DFT results

Within LDA, B replacing C in B1 zirconium carbide (sublattice concentration 1/16) is found to have a DOS within ~0.4 eV of E$_F$ of 0.189 states/eV per atom.
LaRh2PtB (space group P4/mmm) was studied in r2SCAN, where its DOS within ~0.4 eV of E$_F$ equals 0.230 states/eV per atom.
Within PBEsol, Ni replacing Ag in trigonal ZnAg$_6$Ca$_2$ (space group P$\bar{3}$m1) (sublattice concentration 1/18) is found to have a DOS within ~0.4 eV of E$_F$ of 0.401 states/eV per atom.
Pt replacing Au in tetragonal Cu$_3$Au$_2$ (space group P4/m) (sublattice concentration 1/12) was studied in PBEsol, where its DOS within ~0.4 eV of E$_F$ equals 0.271 states/eV per atom.
Ba4SrCa2 (space group R-3m) was studied in HSE12s, where its DOS within ~0.4 eV of E$_F$ equals 1.248 states/eV per atom.
Within PBEsol+SOC, Ga replacing Si in CsCl-type cobalt monosilicide (sublattice concentration 1/16) is found to have a DOS within ~0.4 eV of E$_F$ of 0.672 states/eV per atom, a total spin moment m$_s$ of the cell of 7.895 Bohr magnetons, a largest local spin magnetic moment μ$_{spin}$ of 0.538 Bohr magnetons and a magnitude of the largest atomic orbital magnetic moment of 0.013 Bohr magnetons.
As replacing Si in tetragonal Zn$_2$Rh$_4$HfSi (space group P4/mmm) (sublattice concentration 1/4) was studied in PBEsol, where its DOS within ~0.4 eV of E$_F$ equals 0.271 states/eV per atom.
cubic Mn$_{11}$Si$_5$ (space group Pm$\bar{3}$m) was studied in MS-B86bl, where its DOS within ~0.4 eV of E$_F$ equals 0.641 states/eV per atom, its DOS spin polarization near E$_F$ equals -51.35 % and its largest local spin magnetic moment μ$_{spin}$ equals 1.568 Bohr magnetons.
A neutral missing Sr atom in cubic AuSr$_6$Ba$_2$ (space group Fm$\bar{3}$m) (36-site supercell) was studied in PBEsol, where its DOS within ~0.4 eV of E$_F$ equals 1.246 states/eV per atom.
Within LDA, Cu2ZnSnSe2Te2 (space group Fmm2) (remark: doubtful: the average over energy may be far from the value at the Fermi level itself, and can even change the other way) is found to have a DOS within ~0.4 eV of E$_F$ of 0.195 states/eV per atom.
Within HSE06, tetragonal Co$_4$Ir$_2$TaTi (space group P4mm) is found to have a DOS within ~0.4 eV of E$_F$ of 0.304 states/eV per atom.
Within OFR2, a neutral Ga-on-vanadium antisite defect in trigonal Ga$_2$Mo$_3$VC$_2$ (space group P3m1) (32-site supercell) is found to have a DOS within ~0.4 eV of E$_F$ of 0.574 states/eV per atom.
A neutral missing Si atom (site 2 of 2) in tetragonal NbSi$_4$C$_5$ (space group I$\bar{4}$m2) (50-site supercell) was studied in r2SCAN+D3(BJ)-ATM, where its DOS within ~0.4 eV of E$_F$ equals 0.222 states/eV per atom.
Within LDA, I replacing Se (site 3 of 5) in monoclinic VMo$_3$Se$_7$Te (space group Cm) (sublattice concentration 1/28) is found to have a DOS within ~0.4 eV of E$_F$ of 0.407 states/eV per atom.
A neutral missing Te atom (site 3 of 3) in monoclinic GaBa$_2$Te$_4$ (space group P2$_1$/m) (28-site supercell) was studied in optB88-vdW (remark: doubtful), where its DOS within ~0.4 eV of E$_F$ equals 0.020 states/eV per atom.
Within v2-sregTM, tetragonal Ga$_5$IrTi (space group P4/mmm) is found to have a DOS within ~0.4 eV of E$_F$ of 0.449 states/eV per atom.